Calculated properties

Formula; Symmetry; System; Method; Remark; E_f [eV]
ordered Cd₀.₂₅Hg₀.₇₅Se₀.₇₅Te₀.₂₅; R3m; neutral tellurium on the cadmium site (Te_Cd), 32-atom simulation cell, with respect to the elemental phases; SevenNet-l3i5 (machine-learned potential); -; 1.84
Cd3ZnTe4; Pm; neutral Cd-on-Zn antisite, 32-atom cell, from the pure elements; SevenNet-l3i5 (machine-learned potential); -; -0.06
ordered Hg₀.₅Zn₀.₅S₀.₅Se₀.₅; Pm; neutral sulfur on the selenium site (S_Se) (next to 3 Hg and 1 Zn), 32-atom simulation cell, with respect to the elemental phases; r²SCAN+D4; -; -0.25
Ti3Co2Pd2As4; Pm; neutral Pd vacancy (10-fold site), 33-atom cell, from the pure elements; BEEF-vdW; doubtful: it includes the strain energy of another functional's geometry; 0.65
KNaHgTe₂; I-4m2; neutral tellurium on the mercury site (Te_Hg), 25-atom simulation cell, with respect to the elemental phases; SCAN+rVV10; doubtful: it includes the strain energy of another functional's geometry; 0.63
Ti₃Cu₄Ge₂; P31m; neutral copper on the titanium site (Cu_Ti), 27-atom simulation cell, with respect to the elemental phases; DFT-LDA; doubtful: it includes the strain energy of another functional's geometry; 2.05
TaVGe; P4/nmm; neutral Ge vacancy, 24-atom cell, from the pure elements; BEEF-vdW; doubtful: it includes the strain energy of another functional's geometry; 2.84
Ti₅WMn₄; P4/mmm; neutral titanium vacancy (V_Ti) (8-fold site), 40-atom simulation cell, with respect to the elemental phases; PET-OMat-S (machine-learned potential); -; 3.60
ordered HfSnS₁.₅Se₂.₅; P3m1; neutral hafnium self-interstitial (Hfᵢ), 36-atom simulation cell, with respect to the elemental phases; HSE06+D3(BJ); doubtful: it includes the strain energy of another functional's geometry; -2.82
Pt4SSe6Te; Cm; neutral Se vacancy (site 4 of 6), 24-atom cell, from the pure elements; PET-OMAD-S (machine-learned potential); doubtful: it includes the strain energy of another functional's geometry; 1.77
Nb₅In; P4/mmm; neutral niobium vacancy (V_Nb) (next to 14 Nb), indium-rich, 24 atoms/cell; GGA-PBEsol; -; 4.04
Ni₆In₂N; P4/mmm; neutral indium vacancy (V_In), 36-atom simulation cell, with respect to the elemental phases; HSE06 hybrid DFT; doubtful: it includes the strain energy of another functional's geometry; 2.78
YSc₄InN₆; Pm; neutral nitrogen vacancy (V_N) (next to 1 In and 5 Sc), 24-atom simulation cell, with respect to the elemental phases; OFR2; doubtful: it includes the strain energy of another functional's geometry; 3.28
Na₂ThF₆; P321; neutral sodium vacancy (V_Na), 27-atom simulation cell, with respect to the elemental phases; r2SCAN meta-GGA; -; 7.26
PdCs2I2Br4; I4/mmm; neutral I antisite on the Pd site, relative to the pure elements, supercell of 36 atoms; GAM; doubtful: it includes the strain energy of another functional's geometry; 2.14
Zr8N2O; C2/m; neutral Zr vacancy (3-fold site), 33-atom cell, from the pure elements; r2SCAN meta-GGA; -; 4.34